ScTaC2 in R-3m, No. 166 by PET-OMAD-S (machine-learned potential) → isotropic shear modulus μ (Hill approximation) 169.2 GPa, E_Hill 406.0 GPa, c11 455.4 GPa, c12 105.6 GPa, c13 121.5 GPa, c33 419.6 GPa